Relaxed structures from a DFT study of these cases:
- a 2-atom Ir cluster on fluorinated α-Al2O3(0001), with 15.3 bridging F per nm²
- a single Ir adatom on fluorinated α-Al2O3(0001), with 15.3 bridging F per nm²
- a 3-atom Ir cluster on fluorinated α-Al2O3(0001), with 15.3 bridging F per nm²
- a 4-atom Ir cluster on fluorinated α-Al2O3(0001), with 15.3 bridging F per nm²
- a 5-atom Ir cluster on fluorinated α-Al2O3(0001), with 15.3 bridging F per nm²
- a 6-atom Ir cluster on fluorinated α-Al2O3(0001), with 15.3 bridging F per nm²

They can include metastable forms and reference structures, such as a clean host or a free molecule. Learned potentials proposed many of the starting structures, and made any amorphous part.

A slab (Al42F42Ir2O42, net moment 4 μB), relaxed in r2SCAN+rVV10 with the first 28 atoms held:
128
Lattice="12.5758 0 0 -6.2879 10.891 0 0 0 24.8" pbc="T T F"
F 10.911 0.64 2
F 1.388 1.123 2
F 3.873 1.349 2
F 6.419 2.195 2
F 9.472 2.679 2
F -0.618 2.905 2
F 1.928 3.751 2
F 4.981 4.235 2
F 7.466 4.461 2
F -2.564 5.307 2
F 0.489 5.791 2
F 2.975 6.017 2
F 5.521 6.863 2
F -4.002 7.347 2
F -1.516 7.573 2
F 1.03 8.419 2
F 4.082 8.903 2
F 6.568 9.129 2
F -3.462 9.975 2
F -0.409 10.458 2
F 2.077 10.684 2
Al 5.39 1.037 2.824
Al 0.899 2.593 2.824
Al 8.984 4.149 2.824
Al 4.492 5.705 2.824
Al 0.001 7.261 2.824
Al -4.49 8.817 2.824
Al 3.594 10.373 2.824
Al 2.696 0.519 3.153
Al 10.78 2.074 3.152
Al 6.288 3.631 3.152
Al 1.798 5.186 3.152
Al -2.695 6.743 3.152
Al 5.391 8.298 3.152
Al 0.899 9.854 3.152
O 4.28 0.076 4.066
O 6.778 0.556 4.065
O 9.604 0.924 4.065
O -0.213 1.633 4.068
O 2.286 2.113 4.066
O 5.113 2.479 4.065
O 7.874 3.188 4.066
O 10.372 3.668 4.066
O 0.62 4.035 4.068
O 3.381 4.744 4.065
O 5.88 5.224 4.065
O 8.708 5.591 4.067
O -1.111 6.301 4.065
O 1.388 6.78 4.065
O 4.215 7.147 4.065
O 6.975 7.856 4.065
O -3.102 8.336 4.065
O -0.276 8.703 4.066
O 2.483 9.411 4.066
O 4.982 9.891 4.064
O -4.767 10.26 4.066
Al 8.083 1.555 4.881
Al 3.595 3.112 4.882
Al -0.899 4.67 4.876
Al 7.186 6.225 4.883
Al 2.696 7.778 4.882
Al -1.796 9.336 4.883
Al -6.287 10.889 4.881
Al 5.39 1.037 5.426
Al 0.9 2.594 5.427
Al 8.982 4.152 5.424
Al 4.494 5.705 5.426
Al 0.002 7.264 5.425
Al -4.49 8.817 5.426
Al 3.591 10.368 5.422
O 8.363 0.115 6.242
O 11.19 0.477 6.235
O 1.111 0.962 6.243
O 3.87 1.669 6.241
O 6.699 2.039 6.239
O 9.201 2.521 6.242
O 2.205 3.594 6.242
O 4.705 4.072 6.239
O 7.463 4.782 6.24
O -2.284 5.148 6.246
O 0.218 5.629 6.238
O 2.973 6.337 6.241
O 5.8 6.707 6.241
O 8.299 7.185 6.241
O -1.519 7.892 6.241
O 1.309 8.262 6.241
O 3.808 8.74 6.24
O 6.566 9.449 6.241
O -3.183 9.818 6.241
O -0.683 10.296 6.241
O -0.627 3.226 6.252
Al 10.781 2.058 7.137
Al 2.697 0.519 7.165
Al 6.287 3.633 7.162
Al 1.804 5.187 7.165
Al -2.696 6.747 7.165
Al 5.391 8.298 7.164
Al 0.9 9.854 7.165
Al 8.082 1.556 7.479
Al 3.596 3.111 7.479
Al -0.885 4.684 7.467
Al 7.186 6.224 7.481
Al 2.697 7.78 7.478
Al -1.795 9.336 7.479
Al -6.284 10.89 7.48
F 7.056 0.402 8.31
F 9.607 1.249 8.301
F -0.491 1.477 8.3
F 2.564 1.957 8.309
F 5.112 2.795 8.306
F 7.602 3.031 8.3
F -1.932 3.526 8.332
F 0.616 4.354 8.309
F 3.111 4.581 8.31
F 6.154 5.069 8.307
F 8.705 5.907 8.306
F -1.381 6.139 8.309
F 1.666 6.624 8.308
F 4.212 7.466 8.309
F 6.702 7.695 8.309
F -2.826 8.182 8.309
F -0.279 9.021 8.309
F 2.212 9.25 8.308
F 5.258 9.739 8.308
F -4.771 10.579 8.312
F -2.28 10.806 8.309
Ir 9.915 3.614 10.645
Ir 9.26 3.728 12.727

A slab (Al42F42Ir2O42, net moment 4 μB), relaxed in PBEsol with the first 28 atoms held:
128
Lattice="12.5758 0 0 -6.2879 10.891 0 0 0 24.8" pbc="T T F"
F 10.911 0.64 2
F 1.388 1.123 2
F 3.873 1.349 2
F 6.419 2.195 2
F 9.472 2.679 2
F -0.618 2.905 2
F 1.928 3.751 2
F 4.981 4.235 2
F 7.466 4.461 2
F -2.564 5.307 2
F 0.489 5.791 2
F 2.975 6.017 2
F 5.521 6.863 2
F -4.002 7.347 2
F -1.516 7.573 2
F 1.03 8.419 2
F 4.082 8.903 2
F 6.568 9.129 2
F -3.462 9.975 2
F -0.409 10.458 2
F 2.077 10.684 2
Al 5.39 1.037 2.824
Al 0.899 2.593 2.824
Al 8.984 4.149 2.824
Al 4.492 5.705 2.824
Al 0.001 7.261 2.824
Al -4.49 8.817 2.824
Al 3.594 10.373 2.824
Al 2.696 0.519 3.168
Al 10.78 2.075 3.168
Al 6.289 3.63 3.168
Al 1.797 5.186 3.167
Al -2.694 6.742 3.168
Al 5.39 8.298 3.167
Al 0.9 9.854 3.168
O 4.28 0.077 4.08
O 6.777 0.556 4.08
O 9.605 0.923 4.079
O -0.211 1.633 4.079
O 2.286 2.112 4.08
O 5.114 2.478 4.08
O 7.874 3.189 4.079
O 10.37 3.668 4.079
O 0.623 4.035 4.08
O 3.382 4.745 4.079
O 5.878 5.224 4.079
O 8.707 5.591 4.079
O -1.109 6.301 4.079
O 1.387 6.78 4.08
O 4.216 7.146 4.079
O 6.976 7.857 4.079
O -3.104 8.336 4.08
O -0.275 8.702 4.079
O 2.484 9.412 4.079
O 4.98 9.891 4.079
O -4.767 10.258 4.08
Al 0 0 4.903
Al 8.085 1.556 4.906
Al 3.594 3.113 4.905
Al -0.898 4.668 4.903
Al 7.187 6.223 4.903
Al 2.696 7.78 4.904
Al -1.795 9.336 4.902
Al 5.392 1.038 5.44
Al 0.899 2.594 5.439
Al 8.983 4.148 5.439
Al 4.492 5.705 5.439
Al 0.001 7.26 5.439
Al -4.491 8.816 5.439
Al 3.593 10.373 5.439
O 8.361 0.113 6.264
O 11.189 0.484 6.265
O 1.112 0.96 6.265
O 3.869 1.667 6.266
O 6.7 2.04 6.264
O 9.199 2.515 6.264
O -0.623 3.225 6.265
O 2.207 3.594 6.266
O 4.706 4.072 6.263
O 7.461 4.782 6.263
O -2.284 5.151 6.264
O 0.215 5.627 6.264
O 2.971 6.337 6.265
O 5.8 6.707 6.264
O 8.299 7.184 6.265
O -1.521 7.891 6.264
O 1.308 8.263 6.265
O 3.808 8.739 6.265
O 6.564 9.449 6.265
O -3.183 9.819 6.266
O -0.685 10.294 6.265
Al 2.694 0.519 7.188
Al 10.779 2.075 7.192
Al 6.289 3.631 7.191
Al 1.798 5.186 7.192
Al -2.695 6.741 7.19
Al 5.39 8.298 7.191
Al 0.9 9.854 7.194
Al -0.001 0 7.506
Al 8.084 1.556 7.511
Al 3.596 3.112 7.509
Al -0.897 4.667 7.505
Al 7.186 6.223 7.506
Al 2.695 7.779 7.508
Al -1.794 9.332 7.504
F 7.051 0.399 8.345
F 5.115 2.795 8.343
F 7.61 3.037 8.343
F 9.602 1.242 8.353
F -0.484 1.471 8.351
F 2.561 1.954 8.351
F -1.928 3.513 8.352
F 0.619 4.352 8.351
F 3.109 4.583 8.351
F 6.156 5.068 8.352
F 8.703 5.908 8.351
F -1.384 6.138 8.351
F 1.664 6.623 8.35
F 4.213 7.464 8.35
F 6.702 7.695 8.351
F -2.827 8.179 8.352
F -0.281 9.018 8.352
F 2.211 9.249 8.351
F 5.258 9.735 8.351
F -4.772 10.577 8.352
F -2.287 10.798 8.36
Ir 5.069 0.91 11.396
Ir 6.769 2.228 11.779

A slab (Al42F42Ir2O42, net moment 4 μB), relaxed in rev-vdW-DF2 with the first 28 atoms held:
128
Lattice="12.5758 0 0 -6.2879 10.891 0 0 0 24.8" pbc="T T F"
F 10.911 0.64 2
F 1.388 1.123 2
F 3.873 1.349 2
F 6.419 2.195 2
F 9.472 2.679 2
F -0.618 2.905 2
F 1.928 3.751 2
F 4.981 4.235 2
F 7.466 4.461 2
F -2.564 5.307 2
F 0.489 5.791 2
F 2.975 6.017 2
F 5.521 6.863 2
F -4.002 7.347 2
F -1.516 7.573 2
F 1.03 8.419 2
F 4.082 8.903 2
F 6.568 9.129 2
F -3.462 9.975 2
F -0.409 10.458 2
F 2.077 10.684 2
Al 5.39 1.037 2.824
Al 0.899 2.593 2.824
Al 8.984 4.149 2.824
Al 4.492 5.705 2.824
Al 0.001 7.261 2.824
Al -4.49 8.817 2.824
Al 3.594 10.373 2.824
Al 2.696 0.519 3.176
Al 10.78 2.075 3.176
Al 6.289 3.63 3.176
Al 1.797 5.186 3.176
Al -2.694 6.742 3.176
Al 5.39 8.298 3.176
Al 0.9 9.854 3.176
O 4.279 0.076 4.09
O 6.778 0.555 4.09
O 9.606 0.924 4.089
O -0.212 1.632 4.09
O 2.287 2.112 4.09
O 5.113 2.48 4.09
O 7.873 3.188 4.09
O 10.372 3.667 4.09
O 0.622 4.036 4.09
O 3.38 4.744 4.09
O 5.88 5.224 4.089
O 8.707 5.592 4.09
O -1.11 6.3 4.09
O 1.388 6.779 4.09
O 4.215 7.148 4.09
O 6.975 7.856 4.09
O -3.103 8.335 4.09
O -0.276 8.703 4.09
O 2.483 9.411 4.09
O 4.982 9.891 4.09
O -4.767 10.259 4.091
Al 0.001 0 4.917
Al 8.085 1.555 4.919
Al 3.594 3.113 4.918
Al -0.898 4.668 4.918
Al 7.187 6.223 4.917
Al 2.695 7.78 4.919
Al -1.795 9.336 4.916
Al 5.391 1.038 5.458
Al 0.899 2.594 5.457
Al 8.983 4.148 5.457
Al 4.492 5.706 5.457
Al 0.001 7.26 5.457
Al -4.491 8.816 5.457
Al 3.594 10.373 5.457
O 8.361 0.112 6.284
O 11.189 0.485 6.286
O 1.114 0.96 6.286
O 3.868 1.666 6.286
O 6.699 2.041 6.283
O 9.2 2.515 6.285
O -0.624 3.223 6.286
O 2.206 3.595 6.287
O 4.707 4.072 6.283
O 7.461 4.781 6.283
O -2.285 5.152 6.286
O 0.216 5.627 6.286
O 2.97 6.336 6.286
O 5.799 6.709 6.286
O 8.301 7.183 6.287
O -1.522 7.89 6.286
O 1.307 8.264 6.286
O 3.809 8.739 6.286
O 6.563 9.447 6.287
O -3.184 9.82 6.287
O -0.684 10.293 6.286
Al 2.694 0.519 7.212
Al 10.779 2.074 7.216
Al 6.289 3.631 7.213
Al 1.798 5.186 7.217
Al -2.695 6.74 7.215
Al 5.39 8.298 7.216
Al 0.9 9.854 7.217
Al -0.001 0 7.536
Al 8.084 1.556 7.539
Al 3.596 3.112 7.539
Al -0.897 4.667 7.536
Al 7.185 6.223 7.536
Al 2.695 7.78 7.538
Al -1.794 9.332 7.533
F 7.038 0.403 8.37
F 9.604 1.228 8.381
F -0.474 1.48 8.38
F 2.553 1.958 8.382
F 5.117 2.782 8.368
F 7.619 3.045 8.37
F -1.941 3.517 8.381
F 0.621 4.339 8.38
F 3.119 4.591 8.38
F 6.143 5.073 8.38
F 8.704 5.895 8.381
F -1.374 6.145 8.38
F 1.652 6.628 8.38
F 4.214 7.451 8.38
F 6.713 7.703 8.38
F -2.838 8.184 8.381
F -0.279 9.005 8.38
F 2.221 9.258 8.38
F 5.246 9.74 8.38
F -4.77 10.564 8.381
F -2.275 10.807 8.387
Ir 5.134 0.974 11.396
Ir 6.842 2.323 11.744

A slab (Al42F42Ir2O42, net moment 4 μB), relaxed in PBEsol with the first 28 atoms held:
128
Lattice="12.5758 0 0 -6.2879 10.891 0 0 0 24.8" pbc="T T F"
F 10.911 0.64 2
F 1.388 1.123 2
F 3.873 1.349 2
F 6.419 2.195 2
F 9.472 2.679 2
F -0.618 2.905 2
F 1.928 3.751 2
F 4.981 4.235 2
F 7.466 4.461 2
F -2.564 5.307 2
F 0.489 5.791 2
F 2.975 6.017 2
F 5.521 6.863 2
F -4.002 7.347 2
F -1.516 7.573 2
F 1.03 8.419 2
F 4.082 8.903 2
F 6.568 9.129 2
F -3.462 9.975 2
F -0.409 10.458 2
F 2.077 10.684 2
Al 5.39 1.037 2.824
Al 0.899 2.593 2.824
Al 8.984 4.149 2.824
Al 4.492 5.705 2.824
Al 0.001 7.261 2.824
Al -4.49 8.817 2.824
Al 3.594 10.373 2.824
Al 2.696 0.519 3.168
Al 10.78 2.074 3.167
Al 6.289 3.631 3.168
Al 1.798 5.186 3.168
Al -2.695 6.743 3.167
Al 5.391 8.298 3.167
Al 0.899 9.854 3.167
O 4.281 0.077 4.079
O 6.777 0.556 4.079
O 9.605 0.924 4.08
O -0.212 1.635 4.082
O 2.285 2.113 4.08
O 5.114 2.479 4.079
O 7.875 3.189 4.08
O 10.371 3.668 4.08
O 0.621 4.034 4.082
O 3.382 4.745 4.079
O 5.879 5.224 4.079
O 8.709 5.59 4.081
O -1.111 6.302 4.08
O 1.387 6.779 4.079
O 4.216 7.146 4.078
O 6.976 7.857 4.079
O -3.103 8.336 4.079
O -0.276 8.702 4.079
O 2.484 9.412 4.08
O 4.98 9.891 4.078
O -4.766 10.258 4.079
Al 8.084 1.556 4.904
Al 3.594 3.112 4.905
Al -0.899 4.67 4.9
Al 7.187 6.224 4.906
Al 2.696 7.778 4.904
Al -1.796 9.336 4.905
Al -6.286 10.889 4.903
Al 5.391 1.037 5.44
Al 0.899 2.593 5.441
Al 8.982 4.152 5.439
Al 4.494 5.705 5.439
Al 0.002 7.264 5.439
Al -4.489 8.816 5.44
Al 3.591 10.368 5.436
O 8.362 0.115 6.265
O 11.191 0.477 6.258
O 1.112 0.96 6.265
O 3.869 1.669 6.264
O 6.701 2.04 6.262
O 9.202 2.52 6.268
O -0.629 3.226 6.277
O 2.206 3.595 6.265
O 4.706 4.071 6.262
O 7.462 4.782 6.263
O -2.283 5.147 6.272
O 0.219 5.627 6.261
O 2.972 6.337 6.263
O 5.801 6.707 6.263
O 8.3 7.183 6.263
O -1.521 7.892 6.264
O 1.31 8.263 6.264
O 3.808 8.738 6.263
O 6.565 9.448 6.264
O -3.182 9.819 6.264
O -0.683 10.295 6.264
Al 2.697 0.519 7.192
Al 10.781 2.057 7.169
Al 6.288 3.633 7.191
Al 1.805 5.187 7.192
Al -2.696 6.747 7.193
Al 5.391 8.298 7.191
Al 0.9 9.854 7.193
Al 8.082 1.556 7.51
Al 3.596 3.111 7.509
Al -0.884 4.685 7.5
Al 7.186 6.224 7.511
Al 2.697 7.781 7.508
Al -1.795 9.336 7.509
Al -6.283 10.888 7.509
F 9.609 1.247 8.344
F -0.49 1.476 8.341
F 2.562 1.957 8.349
F 5.113 2.794 8.347
F 7.602 3.031 8.345
F 0.621 4.354 8.349
F 3.113 4.584 8.349
F 6.154 5.068 8.348
F 8.706 5.907 8.346
F -1.379 6.144 8.349
F 1.664 6.623 8.348
F 4.214 7.464 8.349
F 6.703 7.698 8.348
F -2.829 8.182 8.349
F -0.278 9.018 8.348
F 2.212 9.253 8.348
F 5.256 9.737 8.348
F -2.279 10.809 8.349
F 7.053 0.4 8.35
F -1.929 3.524 8.385
F -4.768 10.576 8.351
Ir 10.057 3.581 10.752
Ir 9.492 3.704 12.867

A slab (Al42F42Ir2O42, net moment 4 μB), relaxed in rev-vdW-DF2 with the first 28 atoms held:
128
Lattice="12.5758 0 0 -6.2879 10.891 0 0 0 24.8" pbc="T T F"
F 10.911 0.64 2
F 1.388 1.123 2
F 3.873 1.349 2
F 6.419 2.195 2
F 9.472 2.679 2
F -0.618 2.905 2
F 1.928 3.751 2
F 4.981 4.235 2
F 7.466 4.461 2
F -2.564 5.307 2
F 0.489 5.791 2
F 2.975 6.017 2
F 5.521 6.863 2
F -4.002 7.347 2
F -1.516 7.573 2
F 1.03 8.419 2
F 4.082 8.903 2
F 6.568 9.129 2
F -3.462 9.975 2
F -0.409 10.458 2
F 2.077 10.684 2
Al 5.39 1.037 2.824
Al 0.899 2.593 2.824
Al 8.984 4.149 2.824
Al 4.492 5.705 2.824
Al 0.001 7.261 2.824
Al -4.49 8.817 2.824
Al 3.594 10.373 2.824
Al 2.696 0.519 3.177
Al 10.78 2.074 3.176
Al 6.289 3.631 3.176
Al 1.798 5.186 3.176
Al -2.695 6.743 3.176
Al 5.391 8.298 3.176
Al 0.899 9.854 3.176
O 4.28 0.077 4.09
O 6.778 0.555 4.089
O 9.605 0.925 4.09
O -0.213 1.633 4.092
O 2.286 2.112 4.09
O 5.114 2.48 4.09
O 7.874 3.188 4.09
O 10.372 3.667 4.09
O 0.621 4.035 4.092
O 3.381 4.744 4.09
O 5.88 5.223 4.09
O 8.708 5.592 4.091
O -1.111 6.3 4.09
O 1.388 6.779 4.09
O 4.215 7.147 4.089
O 6.975 7.856 4.09
O -3.102 8.336 4.09
O -0.276 8.704 4.09
O 2.483 9.411 4.09
O 4.982 9.89 4.088
O -4.767 10.26 4.09
Al 8.084 1.555 4.918
Al 3.595 3.112 4.919
Al -0.899 4.67 4.913
Al 7.187 6.224 4.92
Al 2.696 7.778 4.919
Al -1.796 9.336 4.919
Al -6.286 10.889 4.918
Al 5.39 1.037 5.458
Al 0.9 2.593 5.459
Al 8.982 4.152 5.456
Al 4.494 5.705 5.457
Al 0.002 7.264 5.457
Al -4.49 8.817 5.458
Al 3.592 10.368 5.454
O 8.361 0.114 6.286
O 11.19 0.479 6.279
O 1.113 0.96 6.287
O 3.868 1.668 6.285
O 6.699 2.041 6.284
O 9.203 2.519 6.287
O -0.628 3.225 6.296
O 2.205 3.597 6.287
O 4.707 4.071 6.285
O 7.461 4.78 6.285
O -2.283 5.151 6.29
O 0.219 5.628 6.283
O 2.971 6.335 6.285
O 5.8 6.709 6.285
O 8.301 7.184 6.285
O -1.521 7.891 6.285
O 1.309 8.264 6.285
O 3.81 8.738 6.285
O 6.564 9.447 6.286
O -3.183 9.821 6.286
O -0.681 10.295 6.285
Al 2.697 0.519 7.218
Al 10.781 2.059 7.192
Al 6.288 3.632 7.216
Al 1.804 5.187 7.217
Al -2.696 6.747 7.218
Al 5.391 8.298 7.217
Al 0.9 9.854 7.218
Al 8.082 1.555 7.539
Al 3.596 3.111 7.539
Al -0.885 4.683 7.527
Al 7.186 6.224 7.541
Al 2.697 7.78 7.539
Al -1.795 9.337 7.539
Al -6.284 10.889 7.54
F 7.042 0.405 8.38
F 9.611 1.233 8.371
F -0.479 1.486 8.369
F 2.549 1.962 8.378
F 5.115 2.781 8.377
F 7.614 3.04 8.372
F -1.943 3.529 8.405
F 0.621 4.339 8.377
F 3.122 4.591 8.379
F 6.141 5.073 8.377
F 8.709 5.894 8.375
F -1.368 6.152 8.376
F 1.652 6.628 8.377
F 4.215 7.451 8.378
F 6.713 7.705 8.378
F -2.84 8.186 8.379
F -0.276 9.005 8.378
F 2.223 9.261 8.377
F 5.243 9.743 8.377
F -4.768 10.564 8.381
F -2.269 10.817 8.379
Ir 9.957 3.607 10.818
Ir 9.347 3.738 12.935

A slab (Al42F42Ir3O42, net moment 3 μB), relaxed in r2SCAN+rVV10 with the first 28 atoms held:
129
Lattice="12.5758 0 0 -6.2879 10.891 0 0 0 24.8" pbc="T T F"
F 10.911 0.64 2
F 1.388 1.123 2
F 3.873 1.349 2
F 6.419 2.195 2
F 9.472 2.679 2
F -0.618 2.905 2
F 1.928 3.751 2
F 4.981 4.235 2
F 7.466 4.461 2
F -2.564 5.307 2
F 0.489 5.791 2
F 2.975 6.017 2
F 5.521 6.863 2
F -4.002 7.347 2
F -1.516 7.573 2
F 1.03 8.419 2
F 4.082 8.903 2
F 6.568 9.129 2
F -3.462 9.975 2
F -0.409 10.458 2
F 2.077 10.684 2
Al 5.39 1.037 2.824
Al 0.899 2.593 2.824
Al 8.984 4.149 2.824
Al 4.492 5.705 2.824
Al 0.001 7.261 2.824
Al -4.49 8.817 2.824
Al 3.594 10.373 2.824
Al 6.289 3.63 3.15
Al 5.39 8.298 3.15
Al 2.696 0.52 3.15
Al 10.78 2.075 3.15
Al 1.797 5.186 3.15
Al -2.694 6.742 3.15
Al 0.9 9.854 3.15
O 4.28 0.076 4.063
O 6.779 0.557 4.065
O 9.605 0.923 4.066
O -0.212 1.632 4.064
O 2.287 2.113 4.064
O 5.113 2.479 4.064
O 7.873 3.187 4.064
O 10.371 3.669 4.064
O 0.621 4.035 4.064
O 3.382 4.744 4.065
O 5.88 5.224 4.063
O 8.706 5.591 4.064
O -1.109 6.3 4.065
O 1.389 6.781 4.064
O 4.215 7.149 4.066
O 6.975 7.855 4.065
O -3.103 8.336 4.064
O -0.276 8.703 4.065
O 2.485 9.411 4.066
O 4.982 9.891 4.065
O -4.769 10.258 4.065
Al 0 0.001 4.876
Al 8.086 1.558 4.884
Al 3.594 3.112 4.882
Al -0.898 4.668 4.882
Al 7.188 6.221 4.88
Al 2.695 7.779 4.883
Al -1.797 9.335 4.878
Al 5.391 1.04 5.422
Al 0.899 2.597 5.424
Al 8.985 4.148 5.425
Al 4.491 5.702 5.423
Al 0 7.259 5.424
Al -4.491 8.815 5.425
Al 3.594 10.375 5.425
O 8.361 0.111 6.241
O 11.192 0.478 6.246
O 1.117 0.962 6.236
O 3.872 1.67 6.239
O 6.698 2.035 6.242
O 9.196 2.516 6.239
O -0.621 3.225 6.239
O 2.207 3.595 6.24
O 4.706 4.072 6.24
O 7.465 4.779 6.24
O -2.284 5.15 6.24
O 0.215 5.629 6.24
O 2.973 6.339 6.241
O 5.802 6.701 6.236
O 8.299 7.184 6.24
O -1.519 7.893 6.24
O 1.31 8.262 6.241
O 6.563 9.449 6.245
O -3.186 9.817 6.241
O -0.689 10.296 6.235
O 3.808 8.748 6.253
Al 5.397 8.284 7.148
Al 0.887 9.857 7.143
Al 2.702 0.522 7.161
Al 10.78 2.078 7.167
Al 6.29 3.628 7.165
Al 1.797 5.186 7.165
Al -2.693 6.74 7.163
Al 0.014 0.017 7.466
Al 8.088 1.556 7.483
Al 3.595 3.115 7.478
Al -0.897 4.668 7.478
Al 7.191 6.218 7.477
Al 2.698 7.774 7.483
Al -1.801 9.333 7.474
F 7.048 0.397 8.303
F 9.607 1.24 8.3
F -0.473 1.48 8.3
F 2.565 1.957 8.306
F 5.11 2.795 8.307
F 7.601 3.027 8.308
F -1.93 3.516 8.306
F 0.619 4.351 8.306
F 3.11 4.584 8.307
F 6.156 5.068 8.306
F 8.706 5.906 8.308
F -1.381 6.14 8.306
F 1.663 6.625 8.309
F 4.222 7.464 8.298
F 6.706 7.693 8.302
F -2.83 8.18 8.307
F -0.284 9.023 8.305
F 2.186 9.25 8.312
F 5.292 9.736 8.334
F -4.768 10.579 8.308
F -2.279 10.804 8.307
Ir 4.848 9.792 10.781
Ir 2.514 9.755 10.899
Ir 3.776 10.026 12.86

A slab (Al42F42Ir3O42, net moment 3 μB), relaxed in r2SCAN+rVV10 with the first 28 atoms held:
129
Lattice="12.5758 0 0 -6.2879 10.891 0 0 0 24.8" pbc="T T F"
F 10.911 0.64 2
F 1.388 1.123 2
F 3.873 1.349 2
F 6.419 2.195 2
F 9.472 2.679 2
F -0.618 2.905 2
F 1.928 3.751 2
F 4.981 4.235 2
F 7.466 4.461 2
F -2.564 5.307 2
F 0.489 5.791 2
F 2.975 6.017 2
F 5.521 6.863 2
F -4.002 7.347 2
F -1.516 7.573 2
F 1.03 8.419 2
F 4.082 8.903 2
F 6.568 9.129 2
F -3.462 9.975 2
F -0.409 10.458 2
F 2.077 10.684 2
Al 5.39 1.037 2.824
Al 0.899 2.593 2.824
Al 8.984 4.149 2.824
Al 4.492 5.705 2.824
Al 0.001 7.261 2.824
Al -4.49 8.817 2.824
Al 3.594 10.373 2.824
Al 2.695 0.518 3.15
Al 10.78 2.075 3.15
Al 6.29 3.63 3.15
Al 1.797 5.186 3.149
Al 5.391 8.298 3.15
Al 0.899 9.855 3.15
Al -2.694 6.742 3.15
O 4.281 0.076 4.064
O 6.778 0.558 4.064
O 9.604 0.923 4.064
O -0.211 1.631 4.064
O 2.287 2.111 4.062
O 5.113 2.479 4.064
O 7.874 3.188 4.064
O 10.372 3.668 4.064
O 0.621 4.035 4.064
O 3.381 4.744 4.066
O 5.879 5.224 4.065
O 8.706 5.591 4.064
O -1.108 6.3 4.065
O 1.389 6.781 4.065
O 4.213 7.147 4.065
O 6.975 7.855 4.064
O -3.102 8.336 4.064
O -0.275 8.703 4.066
O 2.482 9.412 4.066
O 4.981 9.892 4.064
O -4.768 10.258 4.064
Al 8.086 1.558 4.882
Al 3.595 3.11 4.878
Al -0.899 4.667 4.883
Al 7.188 6.223 4.882
Al 2.695 7.782 4.879
Al -1.796 9.336 4.881
Al -6.287 10.889 4.881
Al 5.392 1.038 5.423
Al 0.895 2.588 5.42
Al 8.984 4.15 5.424
Al 4.494 5.705 5.424
Al -0.001 7.262 5.424
Al -4.49 8.815 5.424
Al 3.594 10.375 5.424
O 8.362 0.115 6.24
O 11.189 0.483 6.24
O 1.112 0.961 6.239
O 3.872 1.668 6.24
O 6.698 2.039 6.241
O 9.198 2.518 6.24
O -0.619 3.226 6.241
O 2.209 3.587 6.232
O 4.704 4.073 6.241
O 7.463 4.781 6.239
O -2.283 5.149 6.238
O 0.218 5.63 6.24
O 2.969 6.337 6.245
O 5.799 6.705 6.241
O 8.299 7.184 6.239
O -1.518 7.895 6.242
O 3.808 8.74 6.238
O 6.566 9.448 6.24
O -3.184 9.819 6.239
O -0.684 10.296 6.24
O 1.305 8.257 6.251
Al 1.801 5.167 7.127
Al 2.693 0.519 7.162
Al 10.781 2.075 7.165
Al 6.291 3.632 7.163
Al -2.694 6.742 7.167
Al 5.395 8.298 7.165
Al 0.899 9.861 7.162
Al 0 -0.001 7.477
Al 8.088 1.559 7.478
Al 3.6 3.107 7.474
Al -0.9 4.669 7.482
Al 7.189 6.223 7.478
Al 2.705 7.793 7.475
Al -1.804 9.336 7.474
F 7.054 0.406 8.309
F 9.602 1.241 8.307
F -0.482 1.471 8.307
F 2.563 1.96 8.306
F 5.111 2.797 8.31
F 7.602 3.028 8.308
F -1.926 3.511 8.309
F 0.629 4.351 8.298
F 3.102 4.581 8.302
F 6.155 5.069 8.307
F 8.703 5.906 8.306
F -1.38 6.143 8.299
F 1.669 6.614 8.316
F 4.212 7.462 8.306
F 6.703 7.694 8.308
F -2.834 8.183 8.304
F -0.287 9.041 8.317
F 2.21 9.257 8.303
F 5.257 9.735 8.306
F -4.772 10.578 8.307
F -2.283 10.808 8.308
Ir 1.151 6.554 10.679
Ir -0.014 8.507 11.233
Ir 0.471 6.934 12.897
